When a RbNaTeBr6(11-20) slab (space group P312, No. 149) (3.7 Å film) is calculated with rMS-RPBEl (remark: doubtful: it includes the strain energy of another functional's geometry), the surface energy γ is 0.2 J/m².
When an AgCuNiSn(10-10) slab (space group R-3m, No. 166) (5.0 Å film) is calculated with HISS (remark: doubtful: it includes the strain energy of another functional's geometry), the surface energy γ is 1.1 J/m².